Computed values

[DD-r2SCAN] HfO2 (space group Pca21), vacancy of Hf, net spin 0 μB at charge -2 and 1 μB at charge -3, in a metastable form at charge -2 (remark: a lower electronic state was found; one charge is never the lowest (negative U); such values missed their lab check): energy released on relaxing charge state -2 from the equilibrium geometry of charge state -3 to its own = 2.33 eV, energy released on relaxing charge state -3 from the equilibrium geometry of charge state -2 to its own = 4.83 eV
[DD-r2SCAN] α-quartz O2Si (space group P3_221), Se_O, total magnetic moment 1 μB for q = +1 and 0 μB for q = 0 (remark: such values missed their lab check): energy released on relaxing charge state +1 from the equilibrium geometry of charge state 0 to its own = 1.06 eV, Huang–Rhys factor S for relaxation in charge state +1 from the geometry of charge state 0 = 20, effective phonon energy ħΩ in charge state +1, along the +1/0 configuration coordinate = 43 meV, energy released on relaxing charge state 0 from the equilibrium geometry of charge state +1 to its own = 1.09 eV, Huang–Rhys factor S for relaxation in charge state 0 from the geometry of charge state +1 = 19, effective phonon energy ħΩ in charge state 0, along the +1/0 configuration coordinate = 46 meV
[HISS] β-N4Si3 (space group P6_3/m), As_N, 3-fold Si-coordinated N site, mean distance 1.74 Å, total magnetic moment 0 μB for q = 0 and 1 μB for q = -1 (remark: one charge is never the lowest (negative U); from an extrapolated curve; such values missed their lab check): energy released on relaxing charge state -1 from the equilibrium geometry of charge state 0 to its own = 1.79 eV, Huang–Rhys factor S for relaxation in charge state -1 from the geometry of charge state 0 = 35
[DD-r2SCAN] 4H-CSi (space group P6_3mc), V_C, k configuration on the C sublattice, M(q = +2) = 0 μ_B, M(q = +1) = 1 μ_B (remark: such values missed their lab check): energy released on relaxing charge state +2 from the equilibrium geometry of charge state +1 to its own = 0.64 eV, Huang–Rhys factor S for relaxation in charge state +2 from the geometry of charge state +1 = 14, effective phonon energy ħΩ in charge state +2, along the +2/+1 configuration coordinate = 42 meV, energy released on relaxing charge state +1 from the equilibrium geometry of charge state +2 to its own = 0.55 eV, Huang–Rhys factor S for relaxation in charge state +1 from the geometry of charge state +2 = 12, effective phonon energy ħΩ in charge state +1, along the +2/+1 configuration coordinate = 41 meV
[DFT (r2SCAN)] diamond cubic Si, Ge_Si–V_Si center, total magnetic moment 1 μB for q = -1 and 0 μB for q = -2, metastable configuration at q = -1 (remark: one charge would lose its carrier to a band; such values missed their lab check): energy released on relaxing charge state -1 from the equilibrium geometry of charge state -2 to its own = 0.19 eV, energy released on relaxing charge state -2 from the equilibrium geometry of charge state -1 to its own = 0.28 eV